Computed values

Formula, Space group, System, Method, Remark, Result
CuPt₈, "I4/mmm, #139", "Pt-site Ni (NiPt) (next to 2 Cu and 10 Pt), x_Ni = 12.5%", PBEsol+DMFT, -, long-time d-shell moment in the paramagnet (maximum over sites) 0.440 μB; largest equal-time local magnetic moment of any d shell 1.060 μB
AlIn₃PAs₃, "Pmm2, #25", -, GGA-PBEsol, doubtful: the gap is so narrow that the bands may be inverted, me* 0.03 m₀
AlNaP₂S₆, "Fdd2, #43", "S-site Br (BrS) (site 2 of 3), 1/24 substitution", r2SCAN+D4, -, total magnetization of the cell 1 μB; largest local magnetic moment (spin contribution) 0.227 μB
Hf₅C₄N, "C2/m, #12", "Hf-site Ti (TiHf) (site 1 of 3), 1/15 substitution", optB88-vdW, -, density of electronic states g(E) within roughly 0.4 eV on either side of the Fermi level 0.169 states/eV per atom
MgHf4InC2, P-6m2, "Cd substituting for In, 1 in 4", MACE-MPA-0 (machine-learned potential), -, substitution energy E_sub 0.5 eV
FeSr₂AsO₆, "I4/m, #87", "Fe-site Co (CoFe), 1/4 substitution", r²SCAN, not the ground state; doubtful, total magnetization of the cell 19 μB; largest local magnetic moment (spin contribution) 4.025 μB
H6CdI2C2N2O2, P-1, "Ge substituting for C, 1 in 4", rMS-RPBEl, -, calculated widest DOS gap near the Fermi level EF 3.518 eV; calculated energy of the lowest unoccupied state relative to the highest occupied state 3.518 eV
MoNbTaP₃, "P3m1, #156", "Ta-site Hf (HfTa), 1/4 substitution", r²SCAN, -, "a-axis lattice constant 3.304 Å; unit-cell parameter c 9.856 Å; doped-site bond distance d_avg, averaged over the 6 nearest neighbours 2.576 Å; lattice volume change on a per-atom basis 0.978 %"
CdSr₂TeO₆, "C2/m, #12", "neutral O vacancy defect (VO) (3-fold site), 30-atom simulation cell, with respect to the elemental phases", GGA-PBEsol, -, energy of formation 3.1 eV
Ca₂SiTe₂Se₂, "Cmmm, #65", -, GGA-PBEsol, -, Voigt–Reuss–Hill shear modulus 19.11 GPa; E_Hill 48.06 GPa; isotropic Poisson ratio (VRH) 0.257; longitudinal wave velocity of the polycrystalline aggregate 3.764 km/s; polycrystalline transverse sound velocity 2.152 km/s; Debye characteristic temperature from elastic data 229.2 K
InSbO₄, "Cmmm, #65", -, GGA-PBEsol, -, cell volume per atom 12 Å^3/atom
PdTa₂(001) surface, "P4/nmm, #129", film 9.3 angstroms in thickness, MS1, -, calculated Eg 0.0 eV
Al₂GaBN₄, "I4̄, #82", -, PET-MAD-S 1.6+D3(BJ) (machine-learned potential), without LO-TO splitting, highest-frequency Γ mode without LO–TO splitting 810 cm-1
YCaBa₂Te₄, "P2/m, #10", "Y-site Ti (TiY), 1/4 substitution", HSE, -, total magnetization of the cell 1.944 μB; largest local magnetic moment (spin contribution) 1.853 μB
CoCs₂S₂F, "P3̄m1, #164", "neutral Co-on-S antisite (CoS), 24-atom simulation cell, with respect to the elemental phases", r²SCAN, doubtful, energy of formation 2.6 eV
Ga₂S₂Te, "I4₁md, #109", "Ga-site Cu (CuGa), 1/16 substitution", DFT-LDA, "doubtful: the moment doesn't fit the electron count, so bands are partly filled on this k-mesh", total magnetization of the cell 1.833 μB; largest local magnetic moment (spin contribution) 0.308 μB
Cu₃AgNi, "Cm, #8", -, HISS, -, calculated Eg 0.0 eV
CaAg2Sn, Pmmn, "(001) surface, 10.6 Å film", DFT-LDA, doubtful: it includes the strain energy of another functional's geometry, surface formation energy 0.8 J/m²
Ni₄Pt₄Co₅(100) surface, "I4/m, #87", film 9.2 angstroms in thickness, r²SCAN, -, total magnetic moment per atom 1.1 μ_B/atom
AlAgTe₂, "I4̄2d, #122", "Te-site Sn (SnTe), 1/16 substitution", MACE-MPA-0 (machine-learned potential), -, substitution energy E_sub 1.5 eV
Sc₉Mg₃O₂, "P3̄m1, #164", "Mg-site Ni (NiMg) (site 1 of 2), 1/6 substitution", GGA-PBEsol, -, density of electronic states g(E) within roughly 0.4 eV on either side of the Fermi level 1.039 states/eV per atom
Pd₂ZrSi₂, "I4/mmm, #139", "Si-site As (AsSi), 1/10 substitution", HSE, -, density of electronic states g(E) within roughly 0.4 eV on either side of the Fermi level 0.360 states/eV per atom
Pd₇MgAs₂Te₂, "I4/mmm, #139", -, optB88-vdW, -, density of electronic states g(E) within roughly 0.4 eV on either side of the Fermi level 0.412 states/eV per atom
Ba₄PoI₄(110) surface, "C2/m, #12", film 9.2 angstroms in thickness, HSE, -, ionization potential 2.6 eV